bare Ge(100)-p(2x2) slab with buckled dimers compared with an amorphous SiO2 slab terminated by 4.1 OH per nm², initial uptake of SiCl4 with no inhibitor, under 10 Pa of precursor by transition-state theory on HSE06-D3(BJ)//r2SCAN+rVV10 (no better than guessing on published processes) (remark: r2SCAN+rVV10 missed its lab check on sticking probabilities; first steps on ideal surfaces, not a film's selectivity; one patch of a glass that a learned potential made; the reference surface relaxed to a lower form; the slab has a lower form; this approach missed its lab check on selectivity; uptake on bare Ge may be too low) => log10 of the uptake rate on bare Ge over that on SiO2 (400 °C) 6.1